Computed values

| Compound | Space group | Method | Result |
|---|---|---|---|
| SnGeSe2 | Pmc21 | r²SCAN + SOC | magnitude of the valence-band spin splitting 78 meV; spin splitting ΔCB 20 meV |
| Sn4O(PO4)2 | P21/c | r²SCAN + SOC | magnitude of the valence-band spin splitting 0.00 meV; VB spin-splitting coefficient α 0.00 eV Å; spin splitting ΔCB 0.00 meV; k-linear conduction-band spin-splitting coefficient 0.00 eV Å |